First-principles data

Q: What does HSE06 give for polar orthorhombic (Pca21) HfO2 with N on 3.12% of the anion sites and F on 3.12% of the anion sites (stress-free, Hf32O60N2F2 cell, single domain, axis 1 the long one and 3 along the polarization as counted from fluorite) (remark: not checked against measurements)?
A: The 33 component of the piezoelectric stress tensor e is -1.03 C/m2, the 31 component of the piezoelectric stress tensor e is -1.78 C/m2, the 32 component of the piezoelectric stress tensor e is -1.33 C/m2, the 15 component of the piezoelectric stress tensor e is -0.31 C/m2 and the 24 component of the piezoelectric stress tensor e is 0.49 C/m2.

Q: What does ωB97X-D3(BJ) give for gaseous As(SH)3 (name: tris(sulfanyl)arsine)?
A: The distance from central As to ligand S is 2.226 Å and the θ_S-As-S is 96 °.

Task: estimate the r2SCAN result for an In atom (with a share of the trapped electrons; neighbours O at 2.10, 2.10, 2.11 and 2.11 Å; nearest metal Zn at 2.95 Å; 2.48 Å from the defect) at an O vacancy (charge 0; the missing O was bonded to 2 In and 2 Zn; nearest metals In at 1.7 Å, Zn at 2.3 Å, In at 2.5 Å, Zn at 2.6 Å and Zn at 3.1 Å) in amorphous In-Zn oxide (In:Zn = 1:3) (remark: such values missed their lab check, which had only other elements; a learned potential made the glass; it may ionize in a larger cell; includes a lasting rearrangement of the glass).
Answer: C_Q(¹¹⁵In) 157 MHz and η (EFG) 0.81

Task: estimate the r2SCAN-D4//ωB97X-D3(BJ) result for the gas-phase dissociation Si(OMe)3(OCH2CF3) → Si(OMe)3 + OCH2CF3 (remark: not checked against measurements).
Answer: BDE at 0 K 5.07 eV